First-principles data

compound; case; theory; remark; Bader charge on the attacked P atom [e]; q_Bader(leaving O) [e]
borophosphosilicate glass with three B and two P to 14 Si (modelled as Si28B6P4O75); reaction P-O + HBr → P-Br + H-O of one molecule with one P-O bond, at one 1.56 Å bond picked as typical, with the attacked P bonded to 4 O, and the leaving O to 1 P and 1 Si at an angle of 143° to the bond, before the molecule comes; r2SCAN+rVV10; the glass is a bond-switching model; 3.77; -1.62